Simulation summary

## a-Si:H (10% H, H₁₂Si₁₀₈ cell), reaction Si-Si + NH3 → Si-NH2 + H-Si of one molecule with one Si-Si bond, scission of a representative 2.33 Å Si–Si bond, attacked end attached to 4 Si, leaving end to 4 Si at 98°, 99° and 102° relative to the scissile bond
transition-state theory on r²SCAN+rVV10 results
remark: not checked against measurements; a learned potential made the glass; other bonds change too; some cells of the glass have a lower form; no tunnelling or back reaction
log₁₀ k_eff (effective rate per bond in s⁻¹, equilibrium with 1 bar gas, 400 °C): -30.3
log₁₀ k_eff (effective rate per bond in s⁻¹, equilibrium with 1 bar gas, 900 °C): -15.1

## formation of the MoCl⁺/H⁻ ion pair in electron collisions with free MoHCl molecules
PBE0-D3(BJ)//ωB97X-D3(BJ) results
remark: not checked against measurements
0 K thermochemical limit for the reaction: 9.92 eV